Simulation summary

## the aqueous cleavage of the Hf-N bond of Hf(OH)3-NHHf(OH)3 (a cluster model of the oxidised surface of a nitride of Hf) by HF with H3O⁺, 3 further explicit waters, etchant at 1 mol/L, its parts already together, a path on which the metal first binds the new group
ωB97M-V/SMD//B3LYP-D4 results
remark: this method missed its lab check; the change with temperature is unreliable; the metal has fewer neighbors than in many solids, so may react far more easily than its film; the metal may hold too few waters; ωB97M-V's barriers on metals are below measured ones; forms with a further bridge, which can be much lower, were left out
Gibbs energy of activation at 80 °C taken as the largest increase from the reactants or any preceding minimum: 57.5 kJ/mol
decadic logarithm of the Eyring–Polanyi rate per bond in s⁻¹ at 80 °C with the pre-formed etchant complex at 1 mol dm⁻³: 4.4

## otherwise hydrogen-saturated 2×1 silicon (001) surface, band of the twist of SiH2 bonded to Ge and Si (mixed with the rock of SiH3 bonded to Si; wag of SiH2 bonded to Ge and Si; one mode per cell) at the reacting site after the step Si2H6(g) → Si2H5* + H* (at the two atoms of one dimer (bare Si and bare Ge)), slab model with a cell area of 2.4 nm²
r2SCAN+rVV10 results
remark: not checked against measurements; the product may have lower forms
surface-normal component of the infrared intensity per cell: 4.9 km/mol

## cubic diamond (C), Ni_C center, charge -1, spin 3/2, about Td symmetry, nucleus: C with 4 C at 1.50 to 1.55 Å, 2.56 Å from the atom with the most spin, mean of 12 alike
PBEsol on HSE06 geometries results
¹³C isotropic hyperfine parameter a_iso: -0.29 MHz
dipolar part of the ¹³C hyperfine interaction, (A∥ − A_iso)/2: 0.88 MHz
N↑ − N↓ in the atom's Voronoi cell: 0.017 electrons

## HfO₂ in Pca2₁, F_O–Sc_Hf complex, charge -1, spin 1/2, on the O site with 3 Hf at a mean 2.10 Å, about C1 symmetry, nucleus: Hf with 7 O at 2.06 to 2.25 Å, 3.44 Å from the atom with the most spin
hybrid DFT (HSE06) results
remark: hardly checked against measurements for such a metal; this charge is never the stable one; the electron may be partly the host's own; the orbital term is left out, and may be large; the isotropic part lacks core polarization
¹⁷⁷Hf Fermi contact hyperfine interaction: -9.39 MHz
¹⁷⁷Hf anisotropic hyperfine parameter b (A∥ = a + 2b): 1.83 MHz